The (112) surface of D022-Mn3Ge (I4/mmm) was studied in RPBE (remark: on (112), next to Ge and Mn), where its E_ads(dissociated N2, adjacent fragments, RPBE) equals 0.13 eV.

orthorhombic Hf2Pd2Au(001) (Cmcm) was studied in RPBE (remark: on (001), next to Au and Hf), where its E_ads(dissociated N2, adjacent fragments, RPBE) equals -1.76 eV.